amorphous InGaO_x (In/Ga = 1/1), In atom (bonded to 6 O; 3.06 Å from the defect) at interstitial H (charge -1; as H on metal; nearest metals Ga at 1.5 Å, In at 1.9 Å, In at 3.1 Å, Ga at 3.2 Å and Ga at 3.2 Å) by HSE06 on r2SCAN geometries (remark: such values missed their lab check, which had only other elements; a learned potential made the glass; usually not the lowest form at this charge) → nuclear quadrupole interaction constant C_Q(¹¹⁵In) 306 MHz
InGaZnO$_4$ (amorphous, quench rate = 270 K/ps), In atom (bonded to 5 O and 1 H; to 6 O without the defect; 2.31 Å from the defect) at an O vacancy holding two H (charge 0; as two H on metals; the missing O was bonded to 2 In, 1 Ga and 1 Zn; nearest metals Ga at 1.8 Å, In at 2.2 Å, In at 2.3 Å, Zn at 2.3 Å and In at 3.6 Å) by r²SCAN (remark: such values missed their lab check, which had only other elements; a learned potential made the glass) → nuclear quadrupole interaction constant C_Q(¹¹⁵In) 224 MHz, asymmetry parameter η of the electric field gradient tensor 0.23
amorphous multicomponent oxide with In, Ga and Zn cations in a mole ratio of 10:1:1, In atom (bonded to 5 O; to 6 O without the defect; 2.29 Å from the defect) at an O vacancy (charge 0; the missing O was bonded to 3 In; nearest metals In at 1.8 Å, In at 2.3 Å, In at 2.3 Å, In at 3.1 Å and In at 3.6 Å) by r²SCAN (remark: such values missed their lab check, which had only other elements; a learned potential made the glass; it may ionize in a larger cell) → nuclear quadrupole interaction constant C_Q(¹¹⁵In) 346 MHz, asymmetry parameter η of the electric field gradient tensor 0.28
amorphous In-Ga-Zn oxide (In:Ga:Zn = 2:1:2), In atom (with a share of the trapped electrons; neighbours O at 2.10, 2.23, 2.36 and 2.37 Å; nearest metal Zn at 2.81 Å; 5.36 Å from the defect) at interstitial H (charge -1; as a hydroxyl; nearest metals Ga at 2.5 Å, Ga at 2.6 Å, Zn at 2.7 Å, Zn at 2.7 Å and Zn at 3.0 Å) by HSE06 on r2SCAN geometries (remark: such values missed their lab check, which had only other elements; a learned potential made the glass; it may ionize in a larger cell; metals trap two of the electrons, and in HSE06 such forms are almost never as stable as charge +1; includes a lasting rearrangement of the glass) → nuclear quadrupole interaction constant C_Q(¹¹⁵In) -341 MHz, asymmetry parameter η of the electric field gradient tensor 0.59
amorphous In-Ga oxide (In:Ga = 1:5), In atom (bonded to 5 O; 2.76 Å from the defect) at an O vacancy holding two H (charge 0; as two H on metals; the missing O was bonded to 1 In and 3 Ga; nearest metals Ga at 2.1 Å, Ga at 2.1 Å, In at 2.3 Å, Ga at 2.8 Å and In at 3.5 Å) by HSE06 on r2SCAN geometries (remark: such values missed their lab check, which had only other elements; a learned potential made the glass) → nuclear quadrupole interaction constant C_Q(¹¹⁵In) -146 MHz
amorphous InZnO_x (In/Zn = 2/1), In atom (bonded to 6 O at 2.09 to 2.42 Å), non-defective cell, melt-quench realization 2 by r²SCAN (remark: such values missed their lab check, which had only other elements; a learned potential made the glass) → nuclear quadrupole interaction constant C_Q(¹¹⁵In) 189 MHz, asymmetry parameter η of the electric field gradient tensor 0.77
amorphous In-Ga oxide (In:Ga = 3:1), In atom (bonded to 6 O; 2.71 Å from the defect) at interstitial H (charge +1; as a hydroxyl; nearest metals In at 2.7 Å, In at 2.8 Å, In at 2.8 Å, Ga at 3.0 Å and In at 3.2 Å) by LAK on r2SCAN geometries (remark: such values missed their lab check, which had only other elements; a learned potential made the glass; includes a lasting rearrangement of the glass) → nuclear quadrupole interaction constant C_Q(¹¹⁵In) 174 MHz
amorphous multicomponent oxide with In, Ga and Zn cations in a mole ratio of 3:1:2, In atom (bonded to 6 O at 2.07 to 2.41 Å), non-defective cell, melt-quench realization 4 by LAK on r2SCAN geometries (remark: such values missed their lab check, which had only other elements; a learned potential made the glass) → nuclear quadrupole interaction constant C_Q(¹¹⁵In) 207 MHz
amorphous In-Ga-Zn oxide (In:Ga:Zn = 1:3:2), In atom (with a share of the trapped electrons; neighbours O at 2.20, 2.27 and 2.35 Å; nearest metal Zn at 2.88 Å; 3.05 Å from the defect) at interstitial H (charge -1; as a hydroxyl; nearest metals Ga at 2.4 Å, Zn at 2.5 Å, In at 3.1 Å, Ga at 3.4 Å and Zn at 3.7 Å) by LAK on r2SCAN geometries (remark: such values missed their lab check, which had only other elements; a learned potential made the glass; it may ionize in a larger cell; metals trap two of the electrons, and in HSE06 such forms are almost never as stable as charge +1) → nuclear quadrupole interaction constant C_Q(¹¹⁵In) 313 MHz, asymmetry parameter η of the electric field gradient tensor 0.56
amorphous In-Ga oxide (In:Ga = 2:1), In atom (bonded to 5 O; 3.72 Å from the defect) at interstitial H (charge -1; as H on metal; nearest metals In at 1.8 Å, In at 2.2 Å, In at 2.5 Å, In at 3.0 Å and In at 3.2 Å) by LAK on r2SCAN geometries (remark: such values missed their lab check, which had only other elements; a learned potential made the glass; usually not the lowest form at this charge; includes a lasting rearrangement of the glass) → nuclear quadrupole interaction constant C_Q(¹¹⁵In) -208 MHz
amorphous InZnO_x (In/Zn = 1/1), In atom (bonded to 5 O; 3.92 Å from the defect) at interstitial H (charge -1; as H on metal; nearest metals Zn at 1.6 Å, Zn at 1.8 Å, In at 2.6 Å, In at 2.8 Å and Zn at 3.2 Å) by HSE06 on r2SCAN geometries (remark: such values missed their lab check, which had only other elements; a learned potential made the glass; usually not the lowest form at this charge; includes a lasting rearrangement of the glass) → nuclear quadrupole interaction constant C_Q(¹¹⁵In) -233 MHz
amorphous In-Ga-Zn oxide (In:Ga:Zn = 2:1:1), In atom (bonded to 5 O at 2.06 to 2.19 Å), defect-free, quenched sample 7 by r2SCAN with semicore states (remark: such values missed their lab check, which had only other elements; a learned potential made the glass) → nuclear quadrupole interaction constant C_Q(¹¹⁵In) 146 MHz